Simulation summary

## Si(111) with a full monolayer of CH3 in on-top sites, O atom (in HO2Ru; bonded to Ru) of reacted RuO4 (split into HORu (with H from the slab, on C) and 3 × O (on Si)), areal coverage of 0.87 per square nanometer
r2SCAN on r2SCAN+rVV10 geometries results
remark: other products may be lower; less sure, as electrons probably drifted into a level that the hole pulls down
final-state partial charge on O from Bader analysis, including the charge of the core hole: -0.47 e
change in adsorbate Bader electron population from the ground state to the core-hole state (overestimates electron transfer): 0.60

## subsurface interstitial O under the Ni-terminated δ-Ni2Si(100) surface, axes b < a < c, 1.9 O atoms/nm², most stable site 2.15 to 4.3 Å deep
r2SCAN+rVV10 on rescaled rev-vdW-DF2 geometries results
remark: the same calculation in rev-vdW-DF2 missed its lab check on pure metals
energy relative to the adsorbed state O*: 2.82 eV

## Ti (titanium) (P6_3/mmc, no. 194), substitutional chromium
PBEsol on r2SCAN geometries results
remark: not checked against measurements
E_sol(Cr) vs. bulk Cr: 0.95 eV

## a-InGaZnO (In:Ga:Zn = 1:4:1), O atom (bonded to 3 Ga; 2.77 Å from the defect) at an O vacancy holding one H (charge -1; as H on metal; the missing O was bonded to 1 In, 1 Ga and 1 Zn; nearest metals Ga at 1.7 Å, In at 2.0 Å, Zn at 2.2 Å, Ga at 3.2 Å and Ga at 3.7 Å)
r2SCAN meta-GGA results
remark: such values missed their lab check; a learned potential made the glass; metals trap two of the electrons, and in HSE06 such forms are almost never as stable as charge +1
¹⁷O C_Q: 5.67 MHz
quadrupolar asymmetry: 0.22

## bare Pd(111) slab, Ti atom (in Cl3Ti; bonded to 3 Cl, and to 3 Pd of the surface) of the adsorbed product of the step TiCl4 → TiCl3* + Cl*, areal coverage of 0.95 per square nanometer
r2SCAN ΔSCF on r2SCAN+rVV10 geometries results
remark: its lab check passed, but had no case like this; its calibration, in a metal, may not carry over; the product may have lower forms; less sure for a transition metal in a compound
Ti 2p3/2 core-level binding energy (CLBE, Fermi-level reference, aligned to one measured peak): 455.28 eV

## hexagonal gallium nitride, tungsten on the gallium site, charge +2, spin 1/2, about Cs symmetry, nucleus: Ga with 4 N at 1.92 to 2.01 Å, 3.23 Å from the atom with the most spin
r2SCAN on HSE06 geometries results
CQ(⁶⁹Ga): 24.2 MHz
N↑ − N↓ in the atom's Voronoi cell: 0.017 electrons

## unsupported 8-cation-layer (101) slab cleaved from ferroelectric o-Hf0.5Zr0.5O2 (Pca21), polar axis [001], Hf planes alternating with Zr planes, O → 2 Cl substitution at a coverage of 1 per 37 Å² on each surface
LDA on r2SCAN+rVV10 geometries results
remark: not checked against measurements; includes the effect of the field from its faces' net charge; it may have no barrier to the lower form; only metastable
surface excess energy per unit area, averaged over the top and bottom surfaces and referenced to the crystal and free HCl and H2O at 0 K: 0.896 J/m²
energy with respect to the bulk monoclinic (P21/c) phase and isolated HCl and H2O molecules at 0 K: 300.6 meV per cation

## amorphous In-Ga-Zn oxide (In:Ga:Zn = 2:1:2), O atom (bonded to 2 Ga and 1 Zn; 2.67 Å from the defect) at an O vacancy (charge 0; the missing O was bonded to 1 In, 1 Ga and 1 Zn; nearest metals Ga at 1.6 Å, In at 1.6 Å, Zn at 2.0 Å, In at 3.3 Å and Zn at 3.4 Å)
r2SCAN meta-GGA results
remark: not checked against measurements; a learned potential made the glass; with the core hole its sign may differ
initial-state ΔBE(O 1s) vs. the O mean in the defect-free film: 0.28 eV
initial-state oxygen 1s core-electron binding energy minus that of the same atom without the defect: -0.13 eV